## aqueous [Al(SO4)(H2O)5]⁺, octahedral, singlet, ligand bound by 1 sulfuryl O; ligand, in any protonation state: sulfate
B3LYP-D4/C-PCM with 12 explicit outer waters results
mean bond length from Al to the ligand's sulfuryl O: 1.878 Å
mean Al–O(water) bond distance: 1.913 Å
number of H-bonds donated to outer-shell waters: 8
count of accepted hydrogen bonds from outer-sphere water: 3